First-principles data

We ran DFT-PBEsol on Ca10CuAg [I4/mmm, tetragonal] (+1.2% equibiaxial strain in (110)) and found that its DOS near E_F (about ±0.4 eV) is 1.053 states/eV per atom, its elastic strain energy is 1.538 meV atom⁻¹ and its average in-plane stress (σ_xx + σ_yy)/2 (tensile > 0) is 0.538 GPa. When Mo3W3Pt2 [C2, monoclinic] is calculated with DFT-r2SCAN, the DOS near E_F (about ±0.4 eV) is 0.750 states/eV per atom, the ω_max(Γ) of the simulation cell is 235.4 cm⁻¹ and the energy relative to the composition-weighted average of Mo3Pt and W3Pt in their P2/m forms is -0.374 meV atom⁻¹.